[DFT-PBEsol] InCuO (space group Cmme), at 2.5 GPa: volume = 15.6 Å³ per atom
[DFT-PBE] Ni2AsI (space group R3m), at 2 GPa: DOS near E_F (about ±0.2 eV) = 0.973 states/eV per atom, average v_F = 3.839 10⁵ m/s
[rev-vdW-DF2] WMo3Te8 (space group Imm2) (remark: doubtful): electron effective mass = 0.48 m_0
[PBE0+D3(BJ)] Al7PAs6 (space group R3m), on the lattice of Ga7PAs6: calculated direct band gap = 3.314 eV
[SevenNet-l3i5 (machine-learned potential)] CuZnO2 (space group P3m1): ΔE_f = -0.87 eV atom⁻¹
[B3LYP] MgAl2ZrO6 (space group R32): calculated bandgap energy = 5.67 eV
[GW (G0W0@PBE)] cinnabar (mercuric sulfide): calculated direct band gap = 1.755 eV; vs observed: band gap 2.07 eV (red)
[PET-OMat-S (machine-learned potential)] Si5GeN8 (space group Pm): volume = 10.9 Å³ per atom
[PBE0] BN (space group Fmm2), -3% uniaxial strain along [010], other dimensions held: calculated bandgap energy = 5.26 eV; vs observed: unstrained BN (h-BN, P63/mmc): band gap 5.97 eV (approximate)
[DFT (LDA)] Hf5SiN8 (space group R-3m), at 10 GPa (remark: doubtful): hole effective mass (harmonic mean over directions) = 0.582 m_0
[DFT (LDA)] SnGeTe2 (space group Pmn21), at 4 GPa: electronic density of states at the Fermi level N(E_F) = 0.076 states/eV per atom
[DFT-PBEsol] Ga2Al2N3P (space group Pm): calculated density = 4.282 g/cm3, average nearest-neighbor distance = 1.969 Å, length of lattice vector a = 5.396 Å, b = 3.310 Å, c = 5.785 Å, lattice angle β of the conventional cell = 90.06 °